HfZrTi2W8 (P3m1), neutral W-on-Ti antisite (next to 3 Ti, 12 W and 1 Zr), 36-atom cell, from the pure elements
functional: SevenNet-0 (machine-learned potential)
defect formation energy: 0.96 eV

AlVC₂ (aluminum vanadium carbide) (P6₃mc), neutral hydrogen in an interstitial position, vs. pure elements, 32 atoms/cell
functional: MACE-MPA-0 (machine-learned potential)
defect formation energy: 0.20 eV

beta′-molybdic oxide, neutral hydrogen in an interstitial position, 32-atom cell, Mo-rich growth conditions
functional: DFT (PBE)
remark: doubtful: it includes the strain energy of another functional's geometry
defect formation energy: -0.58 eV

KNaH₂S₂ (Pm), neutral hydrogen vacancy defect (site 2 of 2), vs. pure elements, 36 atoms/cell
functional: DFT (PBE)
defect formation energy: 1.55 eV

Ag3Cu5O4 (Cm), neutral O vacancy (next to 2 Cu), 24-atom cell, from the pure elements
functional: MACE-MPA-0 (machine-learned potential)
defect formation energy: 1.97 eV

NbReSi (niobium rhenium silicide) (P31m), neutral antisite rhenium on the silicon sublattice (6-fold site), vs. pure elements, 27 atoms/cell
functional: PET-OMat-S (machine-learned potential)
defect formation energy: 2.42 eV

GeBiSb3Te7 (P3m1), neutral Bi interstitial, 36-atom cell, from the pure elements
functional: PET-OMat-S (machine-learned potential)
remark: doubtful: it includes the strain energy of another functional's geometry
defect formation energy: 1.83 eV

TaSnSe₄ (tantalum tin selenide) (P-3m1), neutral tin self-interstitial, vs. pure elements, 24 atoms/cell
functional: optB88-vdW
remark: doubtful: it includes the strain energy of another functional's geometry
defect formation energy: 1.36 eV

alpha-Na₂MgPb, neutral lead self-interstitial, vs. pure elements, 32 atoms/cell
functional: DFT (PBE)
defect formation energy: 0.55 eV

BeCdSeS (Pmm2), neutral fluorine in an interstitial position, vs. pure elements, 32 atoms/cell
functional: DFT (PBEsol)
defect formation energy: -2.05 eV

InGaAlP₃ (indium gallium aluminum phosphide) (P3m1), neutral aluminum vacancy defect (site 2 of 2), vs. pure elements, 36 atoms/cell
functional: DFT (PBEsol)
defect formation energy: 4.92 eV

LiRh2Si2 (P4/mbm), neutral Li-on-Si antisite, 30-atom cell, from the pure elements
functional: DFT (PBEsol)
remark: doubtful: it includes the strain energy of another functional's geometry
defect formation energy: 0.17 eV

InGaTe2 (R-3m), neutral In interstitial, 28-atom cell, from the pure elements
functional: DFT (PBEsol)
remark: doubtful
defect formation energy: 1.73 eV

InCuGa₂O₄ (indium copper gallium oxide) (P-6m2), neutral antisite copper on the gallium sublattice, vs. pure elements, 32 atoms/cell
functional: r2SCAN meta-GGA
remark: doubtful: it includes the strain energy of another functional's geometry
defect formation energy: 3.69 eV

LaAuAl3 (I4mm), neutral La vacancy, 25-atom cell, from the pure elements
functional: DFT (PBE)
defect formation energy: 4.08 eV

1T-titanium disulphide, neutral sulfur self-interstitial, (0001) biaxial strain ε = +1.5%, 27-atom cell, Ti-rich limit
functional: SevenNet-l3i5 (machine-learned potential)
remark: doubtful: it includes the strain energy of another functional's geometry
defect formation energy: 4.30 eV